Q: What does MS-B86bl give for Ru(Rh) in CaGe2Rh (space group C2/m) (substitution level 1/8) (remark: doubtful: it includes the strain energy of another functional's geometry)?
A: The energy of substitution is 1.05 eV.

Task: estimate the SOGGA result for neutral V(Sb) (9-fold site) in SbZr (space group Cmcm) (calculated in a cell of 36 atoms).
Answer: N(E) within ~0.4 eV of E_F 0.675 states/eV per atom

Q: What does SCAN give for the (010) surface plane of C2SiTi (space group Pmc2_1) (11.9 Å thick film)?
A: The VBM depth below vacuum is 3.74 eV.

Task: estimate the PBEsol result for the (100) surface plane of Au3V (space group P4/nmm) (9.3 Å thick film).
Answer: work function Φ 4.82 eV

Task: estimate the r²SCAN result for GeMoO8Y2 (space group I-4).
Answer: formation energy per atom -2.91 eV atom⁻¹

Task: estimate the rVV10 result for BrHHfSe (space group R3m).
Answer: formation energy per atom -1.17 eV atom⁻¹

Task: estimate the GAM result for a sheet of CuGeO3.
Answer: electron affinity (EA) 6.15 eV

Q: What does PBEsol give for InRh2Y2 (space group Immm)?
A: The volume is 20.7 Å³ per atom.

Q: What does PBEsol give for neutral V(In) (next to 5 Pd and 3 Pt) in In4Pd3Pt (space group R-3m) (calculated in a cell of 32 atoms)?
A: The N(E) within ~0.4 eV of E_F is 0.367 states/eV per atom.

Q: What does r²SCAN+rVV10 give for neutral V(C) (site 1 of 6) in C6NbTa4Ti (space group P3m1) (48-atom simulation cell, with respect to the elemental phases) (remark: doubtful)?
A: The defect formation enthalpy ΔH_f is 1.03 eV.

Q: What does HSE06+BSE give for AlKSe2 (space group C2/c)?
A: The median energy of optical excitations is 6.067 eV.

Task: estimate the MACE-MPA-0 (machine-learned potential) result for neutral H(i) in BaCuN (space group P-1) (36-atom simulation cell, with respect to the elemental phases).
Answer: defect formation enthalpy ΔH_f -0.26 eV

Task: estimate the N12-SX result for the (001) surface plane of La2O6SnSr (space group P2_1/c) (6.0 Å thick film).
Answer: VBM depth below vacuum 6.07 eV

Q: What does r²SCAN give for MoNi2Pt (space group Pnma)?
A: The a-axis lattice constant is 9.260 angstrom, the b lattice parameter is 4.302 angstrom and the c lattice constant is 5.151 angstrom.

Task: estimate the PBEsol result for S4SeSr6Te (space group C2/m).
Answer: volume 28.7 Å³ per atom

Q: What does HSE12s give for the (11-20) surface plane of AgInTi (space group P6_3/mmc) (7.0 Å thick film)?
A: The work function Φ is 4.53 eV.

Task: estimate the PBEsol+DMFT result for neutral V(Pd) (site 2 of 5) in CrPd14Te (space group P4/mmm) (calculated in a cell of 32 atoms).
Answer: max. long-lived d moment (PM state) 4.431 Bohr magnetons and instantaneous d-shell moment (maximum over sites) 4.503 Bohr magnetons

Q: What does PET-OMat-S (machine-learned potential) give for Al2TiV (space group I4/mmm)?
A: The volume is 15.2 Å³ per atom.

Task: estimate the HSE06+D3 result for a 2D form of InSSbTe2 (space group Pm) (1 ML) (remark: doubtful).
Answer: electron affinity (EA) 4.75 eV

Q: What does HSE12 give for the (110) surface plane of CrN3TiZr (space group I4mm) (6.5 Å thick film)?
A: The largest on-site spin moment is 3.184 Bohr magnetons.

Task: estimate the PBEsol result for Mg2Rh2Si (space group P4/mbm).
Answer: N(E) within ~0.2 eV of E_F 0.457 states/eV per atom, arithmetic mean of the Voigt and Reuss shear moduli 53.34 GPa, Young's modulus (Voigt–Reuss–Hill average) 140.6 GPa, single-crystal elastic constant C11 221.2 GPa, single-crystal elastic constant C12 169.6 GPa and single-crystal elastic constant C13 63.24 GPa

Q: What does PBEsol give for La2Pt4NiGa3 (space group C222)?
A: The N(E) within ~0.4 eV of E_F is 0.621 states/eV per atom.

Q: What does TM give for a sheet of In3GaSe3S (space group Pm) (1 layer) (remark: doubtful)?
A: The VBM depth below vacuum is 5.94 eV.

Task: estimate the r²SCAN+rVV10 result for a 2D form of BiGaGeTe4 (space group C2/m) (2L).
Answer: mean distance to the closest neighbouring atom 2.788 angstrom, distance between the outermost atomic planes 25.63 angstrom and mean layer spacing 14.41 angstrom